Q: What does HSE06 give for WSeBr4 (I4)?
A: The calculated energy gap is 2.1 eV.

Task: estimate the r²SCAN+rVV10 result for orthorhombic cesium alanate.
Answer: mass density 2.40 g cm⁻³, formation energy ΔEcp relative to the most competing phases -9 meV per atom and cohesive energy per atom 2.61 eV per atom

Task: estimate the an optimally tuned hybrid with spin-orbit coupling result for defect chalcopyrite cadmium gallium telluride.
Answer: calculated energy gap 1.9 eV

Q: What does HSE06 give for Tl3BS3 (P21/m)?
A: The calculated energy gap is 1.8 eV.